wurtzite AlN (space group No. 186), S$_{N}$–Hf$_{Al}$ center, most stable configuration of each charge state by r²SCAN (remark: the pair may not be bound; not checked against measurements) → transition level ε(2+/+) measured from the VBM 3.25 eV, linear pressure coefficient of ε(+2/+1) − E$_{VBM}$ 0 meV/GPa, pressure coefficient of the (+2/+1) transition level relative to the conduction band, as depth below the CBM 42 meV/GPa
V2AlC (space group P63/mmc), Pd migration by the vacancy mechanism, on Al's site, paired with a vacancy of Al by optB86b-vdW on r2SCAN geometries (remark: not checked against measurements; activation energies built on it missed their lab check) → migration energy in the (001) plane 0.85 eV, highest transition-state energy among the impurity hops, referenced to the ground-state impurity–vacancy complex 0.85 eV
4H-SiC (space group No. 186), Mg$_{Si}$–C$_{Si}$ center, 4H, charge state +1, S = 3/2, hexagonal and quasi-cubic Si sites, approximately Cs symmetry by DD-PBE0 on HSE06 geometries (remark: such values missed their lab check; not corrected for spin contamination; values under 150 MHz may be the supercell's) → spin-spin dipolar zero-field splitting parameter D 531 MHz, magnitude of the transverse zero-field splitting from dipolar spin-spin coupling alone 54 MHz
(Ge, Ti) co-doped monoclinic ZrO$_{2}$ (P21/c) with 6.25% Ge and 6.25% Ti on the cation sites, fully relaxed, single Zr$_{28}$Ge$_{2}$Ti$_{2}$O$_{64}$ SQS by HSE (remark: not checked against measurements) → computed VBM–CBM gap (counting any defect levels) 4.74 eV
NO adsorbed on Ru(0001) precovered with 3.1 Me-amd per nm², 1.59 nm² cell, Me-amd: N,N'-dimethylacetamidinate by r2SCAN+rVV10//rev-vdW-DF2 (remark: the same calculation in rev-vdW-DF2 missed its lab check on clean surfaces; the layer rearranges into a higher form than its reference, and a lower one may exist; the clean surface's cell may differ in width) → ΔΔE_ads vs. clean surface (positive = weaker binding) -0.34 eV
a free-standing (100) film of 6 cation layers cut from antipolar orthorhombic (Pbca) HfO2, indexed on a 10.0 × 5.2 × 5.0 Å cell, with 1 H2O taken up on each face per 26 Å² cell by r2SCAN+rVV10 (remark: this method missed its lab check; the bare film is only metastable) → total-energy change on adsorption per H$_{2}$O added to the pristine slab (negative if stabilizing) -2.132 eV
H$_{2}$F$_{3}$⁻-mediated Si–O cleavage of Si(OH)$_{3}$-OGe(OH)$_{3}$, a cluster model of oxidized SiGe, in aqueous solution, 3 additional explicit water molecules, 1 M etchant, associative mechanism by ωB97M-V/SMD//B3LYP-D4 (remark: this method missed its lab check) → electronic complexation energy (reactant complex minus separated reactants) -77.2 kJ mol⁻¹, E$_{el}$(TS1, Si-F formation) − E$_{el}$(separated reactants) -45.6 kJ mol⁻¹, electronic energy of adduct IM1 with respect to the separated reactants -74.0 kJ mol⁻¹, electronic energy of the second saddle point (H transfer) relative to the separated-reactant asymptote -73.1 kJ mol⁻¹, electronic energy ΔE of intermediate 2 (adduct) referenced to the free reactants -74.7 kJ mol⁻¹, third-transition-state electronic energy ΔE measured from the isolated reactants (Si–O bond scission accompanied by H transfer) -72.1 kJ mol⁻¹
cubic ZrN (space group No. 225), vacancy-mediated migration of Sb, on the N sublattice, in a pair with one N vacancy by r²SCAN (remark: not checked against measurements; activation energies built on it missed their lab check) → activation energy for migration in three dimensions 3.13 eV, highest transition-state energy among the impurity hops, referenced to the ground-state impurity–vacancy complex 2.70 eV
bimolecular gas-phase abstraction step F + SiCl(CH$_{3}$)$_{3}$ → SiCl(CH$_{2}$)(CH$_{3}$)$_{2}$ + HF by CCSD(T)//ωB97X-D3(BJ) → heat of reaction ΔH at 298 K -141.7 kJ mol⁻¹
m-ZrO$_{2}$, N$_{O}$–Ga$_{Zr}$ center, charge +3, spin 1/2, on the O site with 3 Zr at a mean 2.09 Å, about C1 symmetry, nucleus: O with 1 N at 1.29 Å and 2 Zr at 2.18 to 2.43 Å, 1.29 Å from the atom with the most spin by r2SCAN on HSE06 geometries (remark: in a test radical the isotropic part was over 25% off the all-electron value) → isotropic part of the ¹⁷O hyperfine tensor -34.2 MHz, ¹⁷O anisotropic hfi parameter (A∥ − a)/2 -42.2 MHz
cubic Ir (space group No. 225), freestanding 5.12-nm-thick (111)-oriented thin film, conduction along [1-21] at 300 K, 23 atomic planes thick by PBEsol + non-self-consistent spin-orbit coupling on rescaled r2SCAN geometries (remark: not checked against measurements) → ballistic electrical conductance per unit width with a rigid -0.2 eV shift of the Fermi level 108 G₀/nm, ballistic electrical conductance per unit width with a rigid -0.1 eV shift of the Fermi level 106 G₀/nm, ballistic electrical conductance per unit width with a rigid +0.1 eV shift of the Fermi level 105 G₀/nm, ballistic electrical conductance per unit width with a rigid +0.2 eV shift of the Fermi level 106 G₀/nm
gaseous InEt(hmds), name: (bis(trimethylsilyl)amido)(ethyl)indium by binary-encounter-Bethe (BEB) theory on G0W0 levels//ωB97X-D3(BJ) (remark: not checked against measurements) → total ionization cross section at an incident electron energy of 50 eV 38.3 Å², total ionization cross section at an incident electron energy of 70 eV 39.9 Å², total ionization cross section at an incident electron energy of 100 eV 38.3 Å², total ionization cross section at an incident electron energy of 200 eV 29.9 Å², total ionization cross section at an incident electron energy of 500 eV 17.4 Å², total ionization cross section at an incident electron energy of 1000 eV 10.5 Å²
surface reaction H$_{2}$* → 2 H* over the Al-terminated (100) plane of NiAl by r2SCAN+rVV10//rev-vdW-DF2 (remark: the same calculation in rev-vdW-DF2 missed its lab check) → activation energy from the adsorbed reactant 0.22 eV, E$_{TS}$ relative to the gas-phase reactant 0.20 eV
a-InGaZnO (In:Ga:Zn = 1:1:4), Ga atom (bonded to 4 O; 3.83 Å from the defect) at an O vacancy with one H 4.2 Å away (charge -1; as H on metal; the missing O was bonded to 4 Zn; the metals nearest to the vacant site are Zn at 1.5 Å, Zn at 1.7 Å, In at 2.1 Å, Zn at 2.7 Å and Zn at 3.3 Å) by LAK on r2SCAN geometries (remark: such values missed their lab check; a learned potential made the glass; it may ionize in a larger cell; metals trap two of the electrons, and in HSE06 such forms are almost never as stable as charge +1) → C_Q (e²qQ/h) of ⁷¹Ga -14.4 MHz
Sb_Se defect in a free-standing 1T-SnSe$_{2}$ monolayer by r2SCAN+rVV10 (remark: depends on the cell's size; not checked against measurements) → ΔH$_{f}$ for q = 0 with solid Sb and solid Se as reservoirs 1.72 eV
the reaction Si3H8* → SiH3SiH2SiH2* + H* on Ni/Si-terminated NiSi(111) precovered with 1.9 (Cp) per nm², 1.54 nm² cell by r2SCAN+rVV10//rev-vdW-DF2 (remark: the same calculation in rev-vdW-DF2 missed its lab check on clean surfaces' barriers; getting through the layer probably has a higher barrier; the top lies below the separated reactants or products) → activation energy from the adsorbed reactant -0.03 eV, activation barrier for the back reaction starting from separately adsorbed products 1.45 eV, E$_{TS}$ relative to the gas-phase reactant -0.61 eV
beta-Ga$_{2}$O$_{3}$, Zn$_{Ga}$–Si$_{Ga}$ center, charge +1, at a 4-fold site of Ga, C1 symmetry, local vibrational mode: the 4th highest of 4, mostly of atoms other than the defect's Si by r²SCAN (remark: its lab check passed, but had no case like this; may lie within the host's longitudinal optical band) → mode frequency (harmonic) 820 cm-1, wavenumber ν̃ in the harmonic approximation (Si-30 replacing Si-28 on the defect's Si site) 818 cm-1
gaseous Y(SiH3)Cl2, name: dichloro(silyl)yttrium by G0W0@ωB97X-D3(BJ)//ωB97X-D3(BJ) (remark: not checked against measurements) → negative of the energy of occupied level 1 relative to vacuum, counted from the highest, degenerate levels grouped 9.0 eV, negative of the energy of occupied level 2 relative to vacuum, counted from the highest, degenerate levels grouped 11.9 eV, negative of the energy of occupied level 3 relative to vacuum, counted from the highest, degenerate levels grouped 12.0 eV, negative of the energy of occupied level 4 relative to vacuum, counted from the highest, degenerate levels grouped 12.0 eV, negative of the energy of occupied level 5 relative to vacuum, counted from the highest, degenerate levels grouped 12.1 eV, negative of the energy of occupied level 6 relative to vacuum, counted from the highest, degenerate levels grouped 12.5 eV
amorphous Ga-Zn oxide (Ga:Zn = 1:5), Ga atom (bonded to 4 O at 1.82 to 1.89 Å) (the higher in coupling of 2 such), defect-free, quenched sample 5 by HSE06 on r2SCAN geometries (remark: such values missed their lab check; a learned potential made the glass) → C_Q (e²qQ/h) of ⁷¹Ga -13.6 MHz
Si–Si bond rupture in aqueous medium with HF$_{2}$⁻ as the etching species (silicon represented by the cluster Si(OH)$_{3}$–SiH$_{2}$SiH$_{3}$), 3 additional explicit water molecules, 1 M etchant, associative mechanism by r2SCAN-D4/SMD//B3LYP-D4 (remark: this method missed its lab check) → ΔG(separated reactants → reactant complex) at 25 °C 0.5 kJ mol⁻¹, first transition-state free energy referenced to the reactants at infinite separation (silicon–fluorine bond formation, 25 °C) 47.7 kJ mol⁻¹, Gibbs free energy of the intermediate (adduct) relative to the separated reactants at 25 °C 19.7 kJ mol⁻¹, G$_{TS2}$ − ΣG(isolated reactants) at 25 °C (cleavage of the Si–Si bond and transfer of H) 46.5 kJ mol⁻¹, Gibbs free energy of the product complex relative to the separated reactants at 25 °C -111.1 kJ mol⁻¹
amorphous InGaZnO$_{4}$ with a low mass density of 5.53 g cm⁻³, O atom (neighbours Ga at 1.83 Å (which has 4 O), Zn at 2.05 Å (4 O), In at 2.31 Å (4 O), In at 2.60 Å (6 O); 3.31 Å from the defect) at an O vacancy holding one H (charge 0; as H on metal; the missing O was bonded to 2 In and 1 Ga; nearest metals In at 1.7 Å, In at 2.1 Å, Ga at 2.9 Å, Zn at 3.0 Å and Ga at 3.1 Å) by r²SCAN (remark: a learned potential made the glass; it may ionize in a larger cell; this form is never the stable one in HSE06) → integrated s spin density within the atom's PAW sphere 0.006 electrons, atomic p spin population (PAW sphere) 0.040 electrons
nitrided SiO2 on the polar faces of 4H-SiC, N atom (bonded to 3 Si at 1.80 to 1.81 Å; 3.2 Å from the defect's centre; 1.0 Å into the 4H-SiC from the interface at the C face (000-1) of 4H-SiC) at interstitial H (charge -1; 0.2 Å into the amorphous SiO2 from the interface at the C face (000-1) of 4H-SiC) in a stack by HSE06 ΔSCF (remark: atoms' shifts narrowly missed their lab check; one small model of the interface; atoms move off their sites) → N 1s XPS peak position in binding energy (4H-SiC VBM at zero, calibrated to one measured peak) 395.83 eV
the first intermediate in the aqueous cleavage of the Ge-O bond of Ge(OH)3-OGe(OH)3 (a cluster model of GeO2) by H3PO4, 2 further explicit waters, etchant at 1 mol/L, associative path; at this point: adduct by B3LYP-D4/C-PCM → Ge–O distance to the leaving group 1.809 angstrom
a-InGaZnO (In:Ga:Zn = 2:1:3), Zn atom (bonded to 3 O and 1 H; to 4 O without the defect; 1.72 Å from the defect) at an O vacancy holding one H (charge +1; as H on metal; the missing O was bonded to 1 Ga and 3 Zn; nearest metals Zn at 1.8 Å, Zn at 2.0 Å, Zn at 2.3 Å, Ga at 2.9 Å and Zn at 3.4 Å) by r²SCAN (remark: such values missed their lab check; a learned potential made the glass) → ⁶⁷Zn NMR quadrupolar coupling parameter C_Q -9.2 MHz, η$_{Q}$ 0.65
amorphous In-Ga oxide (In:Ga = 3:1), O atom (bonded to 2 In and 1 Ga at 1.82 to 2.13 Å), defect-free, quenched sample 8 by r²SCAN (remark: such values missed their lab check; a learned potential made the glass) → C_Q(¹⁷O) 5.55 MHz, η$_{Q}$ 0.73
Ag (space group Fm-3m), Fe on Ag's site by optB86b-vdW on r2SCAN geometries (remark: not checked against measurements) → solution energy of Fe relative to bulk Fe 1.38 eV
α-Al$_{2}$O$_{3}$ (space group No. 167), Y$_{Al}$–Cl$_{O}$ center, charge 0, spin 1/2, about C1 symmetry, nucleus: Al with 6 O at 1.83 to 2.02 Å, 2.89 Å from the atom with the most spin by HSE (remark: this charge is never the stable one; the sign means little, as η is near 1) → e²qQ/h of ²⁷Al -3.65 MHz, quadrupolar asymmetry parameter η$_{Q}$ 0.96
a-InGaZnO (In:Ga:Zn = 3:1:1), O atom (bonded to 4 In; 3.69 Å from the defect) at an O vacancy (charge +2; the missing O was bonded to 4 In; nearest metals In at 2.2 Å, In at 2.6 Å, In at 2.7 Å, In at 3.1 Å and In at 3.6 Å) by HSE06 on r2SCAN geometries (remark: such values missed their lab check; a learned potential made the glass) → C_Q(¹⁷O) -1.80 MHz
hydroxylated rutile SnO2(110), with 4.7 terminal OH and 4.7 bridging OH per nm², reaction O-SnCl3* + H2O → O-SnCl2(OH)* + HCl (co-reactant's ligand exchange; following O-H* + SnCl4 → O-SnCl3* + HCl; the grafted Sn is bonded to one O and one OH of the surface), 1.29 nm² cell by ωB97M-V//r2SCAN+rVV10 (remark: not checked against measurements; sensitive to the slab's thickness) → E$_{ads}$ before reaction (negative = bound) -0.68 eV, energy change on going from the separated reactants to the separated products 0.54 eV, energy of the separated products relative to the separated reactants, at the best site found 0.34 eV, reaction energy from separated reactants to adsorbed products, before desorption 0.21 eV, energy cost of desorbing the gaseous product from the surface 0.33 eV
Ge(110) terminated with one H per outermost Ge atom, etch step (*Ge)(*GeH)2GeCl + Cl2(g) → (*GeH)2GeCl2 + *GeCl (Cl2 breaking the Ge-Ge back bond), 1.36 nm² surface cell by r2SCAN+rVV10 → length of the new Ge-Cl bond in the product (shorter of two) 2.20 Å, length of the new Ge-Cl bond in the product (longer of two) 2.21 Å
hexagonal La2O3 (space group P-3m1), C on O's site, net spin 0 μB at charge +4 and 1 μB at charge +3, in a metastable form at charge +4 by r2SCAN + one-dimensional multiphonon theory with HSE06 coupling (remark: one charge is never the lowest (negative U); the host also self-traps holes; the repulsion is overstated; such values missed their lab check badly, and real capture can be far faster) → direct MPE hole capture cross section at 300 K (initial charge +3) 8.4e-21 cm²
one Br atom on free-standing graphene with a divacancy whose 4 rim atoms are replaced by N and O in turn by r2SCAN+rVV10 (remark: bonds of the sheet break open; the atom probably desorbs more easily than it passes) → zero-point energy correction to the permeation barrier from the adsorption site 0.02 eV